Simulation summary

MgNiO2 [P4/mmm] | PET-OMat-S (machine-learned potential) | mixing enthalpy with respect to Fm-3m MgO and Fm-3m NiO -17.16 meV atom⁻¹